DFT results

With rVV10, we obtain for an As substitutional on S (site 2 of 3) in monoclinic Si2S3Se [Cm] (1 in 24) a computed gap between the highest occupied and lowest unoccupied levels of 0.502 eV. With PBEsol+U, we obtain for an Ag substitutional on Mg in triclinic MgAuF5 [P-1] (1 in 4) a computed gap between the highest occupied and lowest unoccupied levels of 0.510 eV.